r²SCAN gives Pd4 Ta1 V3 (Fmm2, no. 42) an electronic density of states near the Fermi level (within about 0.4 eV) of 0.849 states/eV per atom. GGA-PBEsol gives Cu1 Gd1 O3 (R-3c, no. 167) an atomic volume of 11 Å^3/atom.